DFT results

With RPBE//rev-vdW-DF2, we obtain for CHOH on PF<sub>3</sub>-precovered Ru(0001) (2.9 PF<sub>3</sub>/nm²) (1.02 nm² cell) (remark: the same calculation in rev-vdW-DF2 missed its lab check on clean surfaces; an adsorbed state may be short-lived) a formation energy referenced to gas-phase CH<sub>4</sub>, H<sub>2</sub>O and H<sub>2</sub> of 2.06 eV. With r²SCAN on HSE06 geometries, we obtain for a complex of a N atom occupying an O lattice site and a La atom occupying a Hf lattice site (N<sub>O</sub>–La<sub>Hf</sub>) in ordered Hf<sub>0.5</sub>Zr<sub>0.5</sub>O<sub>2</sub> (space group Pc) (polar orthorhombic phase, Hf and Zr in alternate (001) planes, charge +1, spin 1/2, on the O site with 2 Hf and 2 Zr at a mean 2.19 Å, about C1 symmetry) (remark: this charge is never the stable one) a total spin population on the Hf atoms of 0.00 electrons, a total spin population on the La atoms of 0.00 electrons, a total spin population on the N atoms of 0.65 electrons, a total spin population on the O atoms of 0.35 electrons and a total spin population on the Zr atoms of 0.00 electrons. With r²SCAN+rVV10, we obtain for the band of the rock of CH3 bonded to Mo (mixed with the Mo-C stretch of CH3 bonded to Mo; the lower in wavenumber of 2 such; one mode per cell) at the reacting site after the step O-MoCl4* + AlMe3 → O-MoMeCl3* + AlMe2Cl (earlier: MoCl5 binds at O-H and loses Cl as HCl) on low-cristobalite SiO<sub>2</sub>(101) (single-silanol coverage: 4.9 nm⁻²) (1.6 nm² cell) (remark: such values missed their lab check in r2SCAN+rVV10; the product may have lower forms) a wave number (harmonic) of 643 cm⁻¹ and a harmonic wavenumber ν̃ of the deuterated analogue (D instead of H) of 532 cm⁻¹. Calculations on a Zn atom (bonded to 4 O; 2.27 Å from the defect) at interstitial H (charge +1; as a hydroxyl; nearest metals Zn at 2.3 Å, In at 2.7 Å, Zn at 2.8 Å, In at 2.9 Å and Zn at 3.0 Å) in amorphous In-Zn-O with In:Zn = 1:2 with r2SCAN (remark: such values missed their lab check; a learned potential made the glass; includes a lasting rearrangement of the glass) yield a ⁶⁷Zn quadrupole coupling C_Q (eQV_zz/h) of -23.9 MHz and an EFG asymmetry parameter η of 0.63. Calculations on an ordered monolayer of the carboxylic acid C12H24O3 (R-COOH → RCOO* + ½ H2, R = 11-hydroxyundecyl) on bare Co(0001) surface (3.81 molecules per nm², 1 per cell) with rev-vdW-DF2 (remark: this kind of calculation missed its lab check; such tilts were far too large) yield an off-normal tilt of the molecular chains of 47 deg. Calculations on F diffusion along the Σ9 (114)[1-10] symmetric tilt grain boundary in bcc W with RPBE (remark: the same calculation in r2SCAN missed its lab check) yield an Arrhenius activation energy for diffusion along [1-10], including any point-defect formation term of 0.88 eV, an Arrhenius activation energy for diffusion along [22-1], including any point-defect formation term of 3.72 eV, a minimum activation energy over directions, referenced to bulk diffusion of -0.26 eV and a lowest grain-boundary diffusion activation energy relative to bulk, including the segregation energy of -3.38 eV. With r²SCAN+rVV10, we obtain for the reaction O-H* + O-SiH2I* → (O)2SiH2* + HI (later ligand exchange; following O-H* + SiH2I2 → O-SiH2I* + HI; the grafted Si is bonded to one O of the surface) on amorphous InGaZnO<sub>4</sub> surface bearing 6.9 OH groups per nm² (1.16 nm² cell) (remark: one patch of a glass that a learned potential made) a ΔZPE of reaction (to separated products) of -0.13 eV. With r²SCAN+rVV10//rev-vdW-DF2, we obtain for the reaction cyclo[CH(SiCl3)CHCHCHCH]* → (Cp)* + SiCl3* on Si-terminated ZrSi2(021) (axes c < a < b) (remark: not checked against measurements) a reaction energy for separately adsorbed reactants and products of -0.39 eV. Calculations on Ga on Sn's site next to interstitial H in rutile SnO2 (space group P42/mnm) (charge +1, spin 1/2, about C1 symmetry, nucleus: Sn with 6 O at 2.06 to 2.07 Å, 4.77 Å from the atom with the most spin) with HSE06 yield a ∫(ρ↑ − ρ↓) dV over the atom's Voronoi cell of 0.000 electrons. Calculations on In on Si's site next to interstitial Cr in diamond cubic Si (space group Fd-3m) (charge 0, spin 5/2, about C3v symmetry, nucleus: Si with 4 Si at 2.35 to 2.36 Å, 4.52 Å from the atom with the most spin, mean of 3 alike) with PBEsol on HSE06 geometries (remark: the isotropic part lacks core polarization) yield a ²⁹Si a<sub>iso</sub> of -4.57 MHz and an anisotropic ²⁹Si hyperfine constant b (A∥ = a + 2b) of -0.13 MHz. With PBE0-D3(BJ)//ωB97X-D3(BJ), we obtain for the gas-phase dissociative ionization e⁻ + Ti(CH2tBu)Cl3 → TiCl3⁺ + CH2tBu + 2 e⁻ (remark: not checked against measurements) a thermodynamic energy threshold E<sub>thr</sub> at 0 K of 11.06 eV. Calculations on a Cl atom (bonded to Si; accepting an H bond from O) of intact adsorbed SiMeCl3 on HfO<sub>2</sub>(-111) (monoclinic, hydroxylated, 2.3 terminal OH nm⁻² + 2.3 bridging OH nm⁻²) (coverage 0.76 per nm²) with PBEsol ΔSCF on r²SCAN+rVV10 geometries (remark: its lab check passed, but had no case like this; at best metastable, as a reacted form is lower) yield a Cl 2p3/2 BE (vs. E<sub>vac</sub> of the adsorbate-free surface, one-point calibration to experiment) of 204.07 eV. With RPBE ΔSCF on r²SCAN+rVV10 geometries, we obtain for a C atom (bonded to 3 H and Si; one of 3 alike) of intact adsorbed SiMe3Cl on clean Pt(111) surface (coverage 0.94 per nm²) (remark: its lab check passed, but had no case like this; at best metastable, as a reacted form is lower) a binding energy of the C 1s photoemission line (zero at the Fermi level, calibrated using one measured line) of 283.62 eV. Calculations on the aqueous cleavage of the Si-O bond of SiF<sub>2</sub>-O in the ring SiF<sub>2</sub>O(SiH<sub>2</sub>O)<sub>3</sub> (a cluster model of SiO<sub>2</sub>) by H<sub>3</sub>PO<sub>4</sub> (3 further explicit waters, etchant at 1 mol/L, associative path) with PBE0-D3(BJ)/SMD//B3LYP-D4 (remark: this method missed its lab check; a structure keeps a stray imaginary mode) yield a ΔG‡(TS2, H transfer) measured from the separated reactants at 25 °C of 53.5 kJ/mol. Calculations on an O atom (bonded to 1 Si at 1.55 Å and 1 Hf at 1.98 Å with an angle of 154°; 2.3 Å from the defect's centre; 0.1 Å into the amorphous SiO2 from the SiO2/HfO2 interface nearest the channel's upper face) at an O vacancy (charge +2; 0.1 Å into the amorphous HfO2 from the SiO2/HfO2 interface nearest the channel's upper face) in a stack of HfO<sub>2</sub>/SiO<sub>2</sub>/Si(001) with HSE06 (remark: one small model of the interface; includes a wider rearrangement of the stack; atoms move off their sites) yield a ground-state intrinsic atomic orbital (IAO) charge on the oxygen atom of -0.86 e. Calculations on F_i point defect near the interface of a-HfO<sub>2</sub> on a-InGa<sub>3</sub>Zn<sub>2</sub>O<sub>8</sub> (5.4 Å into the amorphous InGa3Zn2O8 from interface 1, bonded to 1 Ga at charge +1, bonded to 2 Zn at charge -1) with HSE06 (remark: one site in one model; shallow levels aren't counted; includes a wider rearrangement of the stack; the defect moves or rebonds away from this site) yield a stable charge state at the VBM of amorphous InGa<sub>3</sub>Zn<sub>2</sub>O<sub>8</sub> of 1 e and a stable charge state at the CBM of amorphous InGa<sub>3</sub>Zn<sub>2</sub>O<sub>8</sub> of -1 e. With RPBE ΔSCF on r²SCAN+rVV10 geometries, we obtain for a Cl atom (bonded to Sn, and to Ir of the surface; one of 2 alike) of intact adsorbed SnCl4 on Ir(111) with one fcc-bound O atom per four top-layer Ir atoms (2×2 periodicity) (coverage 0.98 per nm²) (remark: its lab check passed, but had no case like this; at best metastable, as a reacted form is lower) a binding energy of the Cl 2p3/2 photoemission line (zero at the Fermi level, calibrated using one measured line) of 197.75 eV. Calculations on an O atom (bonded to 4 In; 3.87 Å from the defect) at interstitial H (charge +1; as a hydroxyl; nearest metals In at 2.7 Å, Zn at 2.7 Å, In at 2.8 Å, In at 2.9 Å and In at 3.2 Å) in amorphous In-Zn oxide (In:Zn = 5:1) with LAK on r²SCAN geometries (remark: such values missed their lab check; a learned potential made the glass; includes a lasting rearrangement of the glass) yield a nuclear quadrupole coupling constant C_Q of ¹⁷O of 1.84 MHz. With HSE06 on r²SCAN geometries, we obtain for heavily manganese-doped β-Ga<sub>2</sub>O<sub>3</sub> (C2/m) with dopants occupying 8.33% of the gallium sites (3.2×10²¹ atoms/cm³) (periodic array of neutral dopants, site beside 6 O, at the undoped r2SCAN lattice, site symmetry m, no spin-orbit coupling) (remark: not checked against measurements; another form is close in energy, and other methods may prefer it) a theoretical mean energy of the 2nd-lowest spin-majority impurity band within the band gap above the VB edge of 4.04 eV, a theoretical lower edge of the second-lowest majority-spin in-gap impurity band relative to the valence band maximum of 3.85 eV, a theoretical maximum energy of the second-lowest majority-spin in-gap impurity band above the VBM of 4.16 eV, a filling of the second-lowest spin-majority impurity band within the gap of 0.0 %, a Mn site projection of the second-lowest spin-majority in-gap defect band of 67 % and a contribution of the neighbors of Mn to the second-lowest majority-spin impurity band in the gap of 25 %. With r²SCAN+rVV10 + harmonic transition-state theory on rescaled r²SCAN geometries and vibrations, we obtain for interstitial F (F<sub>i</sub>) diffusion in TiB<sub>2</sub> (space group P6/mmm) (in the fastest direction, within the (001) plane, under 1 bar of F2, as if the solution stayed dilute and no compound formed) (remark: not checked against measurements) a log10 P (permeability in atoms/m/s, T = 100 °C) of -48.1, a log10 P (permeability in atoms/m/s, T = 400 °C) of -18.6 and a log10 P (permeability in atoms/m/s, T = 800 °C) of -4.9. Calculations on tetragonal (P42/nmc) HfO<sub>2</sub>:Y with Y at a cation-site fraction of 12.5% and compensating V_O at an O-site fraction of 3.12% (clamped to the polar phase's (001) plane at -2% biaxial strain, in its own lowest orientation, one quasi-random Hf28Y4O62 cell) with LDA (remark: the same calculation in r2SCAN+rVV10 missed its lab check; the tetragonal cell is distorted, and is tetragonal only on average) yield a tr(ε^S)/3 (static, relative) of 28.0, a zero-frequency relative permittivity along the film normal at constant strain, with the tetrad axis parallel to the normal of 26.8, a lowest principal static κ at fixed strain of 25.4, an ε<sub>2</sub>^S (static, ε<sub>1</sub>^S ≤ ε<sub>2</sub>^S ≤ ε<sub>3</sub>^S, principal values) of 27.4 and a maximum principal value of the clamped static dielectric tensor (constant strain) of 31.1. With PBE0-D3(BJ) on r²SCAN+rVV10 geometries, we obtain for the reaction Zr-O + H2S → Zr-SH + H-O of one molecule with one Zr-O bond in non-crystalline ZrO<sub>2</sub> (at one 1.96 Å bond picked for a low product, with the attacked Zr bonded to 6 O, and the leaving O to 2 Zr at an angle of 146° to the bond) (remark: not checked against measurements; a learned potential made the glass; other bonds change too; the search is unsure in glasses with a metal) an energy of the unreacted molecule adjacent to the bond vs. the isolated molecule and guest-free glass of 0.64 eV. Calculations on the aqueous half-reaction [CuF4(H2O)2]⁻ + e⁻ ⇌ [CuF4(H2O)]²⁻ + H2O with PBE0-D3(BJ)/SMD//B3LYP-D4 with 12 explicit outer waters (remark: the method's mean absolute error on like measurements is 0.19 V) yield a standard potential E° vs. SHE of 2.45 V. Calculations on vacancy-compensated Sc-doped Pca2₁ Hf<sub>0.75</sub>Zr<sub>0.25</sub>O<sub>2</sub>, Sc on 12.5% of cation sites and vacancies on 3.12% of O sites (stress-free, one quasi-random Hf21Zr7Sc4O62 cell, uniform polarization reversal through the tetragonal structure) with r²SCAN+rVV10 yield an average volume per cation in the transition-state structure of 33.10 Å^3 and a theoretical E<sub>g</sub> (at the transition state) of 4.5 eV. With detailed balance with unit sticking on r²SCAN+rVV10//rev-vdW-DF2, we obtain for N(CH<sub>3</sub>)<sub>3</sub>/Ni<sub>2</sub>Al<sub>3</sub>(10-11) (Al-terminated) (remark: the same calculation in rev-vdW-DF2 missed its lab check on binding energies) a log10 k<sub>des</sub> (s⁻¹) at 200 °C of 5.1, a log10 k<sub>des</sub> (s⁻¹) at 300 °C of 7.1 and a log10 k<sub>des</sub> (s⁻¹) at 400 °C of 8.5. Calculations on an O atom (bonded to 1 In and 2 Ga; to 1 In and 3 Ga without the defect; 2.12 Å from the defect) at an O vacancy holding one H (charge +1; as H on metal; the missing O was bonded to 1 In, 1 Ga and 2 Zn; nearest metals Zn at 1.9 Å, Zn at 1.9 Å, In at 2.2 Å, Ga at 2.5 Å and Ga at 3.6 Å) in a-In–Ga–Zn–O with cation ratio In:Ga:Zn = 1:4:1 with LAK on r²SCAN geometries (remark: such values missed their lab check; a learned potential made the glass) yield a nuclear quadrupole coupling constant C_Q of ¹⁷O of 5.08 MHz. With ωB97M-V//r²SCAN+rVV10, we obtain for the reaction OH* + phenol → OPh* + H2O (surface group's replacement) on hydroxylated (0001) surface of wurtzite-type ZnO, bearing 5.6 bridging OH groups per square nanometre (1.08 nm² cell) (remark: not checked against measurements; the polar slab has an unscreened field) an adsorption energy before reaction, E(adsorbed) − E(separated) of -0.98 eV and an energy change from the separated reactants to the separated products, at the energetically preferred site found of -0.57 eV. Calculations on a single Cl adatom on bare β-Si3N4(0001) with rev-vdW-DF2 (remark: not checked against measurements; the adatom is metastable, as it's lower once it enters or rearranges the surface; the surface is metastable, as it has a lower form) yield a ΔE<sub>ads</sub> from the free atom (negative = exothermic) of -3.224 eV. With RPBE on r²SCAN geometries, we obtain for Sb diffusion via vacancies in RuTi (space group Pm-3m) (on Ti's site, paired with a vacancy of Ti) (remark: not checked against measurements; activation energies built on it missed their lab check) an activation energy for migration in three dimensions of 2.57 eV and a highest saddle-point energy for solute jumps, relative to the most stable solute–vacancy pair of 2.49 eV. Calculations on a Zn atom (neighbours O at 1.91, 1.96, 1.98, 2.10 and 2.27 Å; nearest metal Zn at 2.83 Å; 2.67 Å from the defect) at interstitial H (charge +1; as a hydroxyl; nearest metals In at 2.6 Å, In at 2.6 Å, Zn at 2.7 Å, Zn at 2.7 Å and In at 3.0 Å) in a-In–Ga–Zn–O with cation ratio In:Ga:Zn = 5:1:6 with LAK on r²SCAN geometries (remark: such values missed their lab check; a learned potential made the glass) yield a ⁶⁷Zn quadrupole coupling C_Q (eQV_zz/h) of 16.6 MHz and an EFG asymmetry parameter η of 0.35. Calculations on a Si atom (in SiH3; bonded to 3 H, and to 3 Ta of the surface) of the adsorbed product of the step SiH4 → SiH3* + H* on bare Ta(110) (coverage 0.81 per nm²) with r²SCAN ΔSCF on r²SCAN+rVV10 geometries (remark: its lab check passed, but had no case like this; the product may have lower forms) yield a binding energy of the Si 2p3/2 photoemission line (zero at the Fermi level, calibrated using one measured line) of 99.41 eV. With r²SCAN ΔSCF, we obtain for a Ti atom (bonded to 1 O at 1.81 Å and 5 N at 2.04 to 2.23 Å; bonded to the added O; in the electrode's outer plane) at interstitial O (1.8 Å into the amorphous Ta2O5 from the electrode's outer plane) in a stack of amorphous Ta<sub>2</sub>O<sub>5</sub> sandwiched between TiN(001) electrodes with 5.2 additional O atoms/nm² (remark: atoms' shifts narrowly missed their lab check; one small model of the interface; includes a wider rearrangement of the stack; atoms move off their sites) a change in the same atom's Ti 2p binding energy on introducing the defect of 0.51 eV.